First-principles data

non-crystalline InGaZnO4, In atom (bonded to 5 O; 2.71 Å from the defect) at an O vacancy holding two H (charge +2; as one H on metal and a hydroxyl; the missing O was bonded to 2 In, 1 Ga and 1 Zn; nearest metals Ga at 2.0 Å, In at 2.2 Å, Zn at 2.5 Å, In at 2.5 Å and Zn at 3.2 Å) by HSE06 on r²SCAN geometries (remark: such values missed their lab check, which had only other elements; a learned potential made the glass) → quadrupole coupling C_Q of ¹¹⁵In 325 MHz
amorphous In-Ga-Zn oxide (In:Ga:Zn = 3:1:1), In atom (bonded to 6 O; 2.58 Å from the defect) at interstitial H (charge +1; as a hydroxyl; nearest metals In at 2.4 Å, In at 2.5 Å, In at 2.6 Å, Ga at 3.1 Å and In at 3.1 Å) by HSE06 on r²SCAN geometries (remark: such values missed their lab check, which had only other elements; a learned potential made the glass) → quadrupole coupling C_Q of ¹¹⁵In -306 MHz
amorphous InGaZnO_x (In/Ga/Zn molar ratio 1/3/2), In atom (bonded to 5 O at 2.06 to 2.23 Å), defect-free, melt-quenched sample 3 by LAK on r²SCAN geometries (remark: such values missed their lab check, which had only other elements; a learned potential made the glass; the sign means little, as η is near 1) → quadrupole coupling C_Q of ¹¹⁵In -256 MHz
amorphous InGaZnO_x (In/Ga/Zn molar ratio 2/1/1), In atom (bonded to 6 O at 2.04 to 2.34 Å), defect-free, melt-quenched sample 4 by LAK on r²SCAN geometries (remark: such values missed their lab check, which had only other elements; a learned potential made the glass; the sign means little, as η is near 1) → quadrupole coupling C_Q of ¹¹⁵In 154 MHz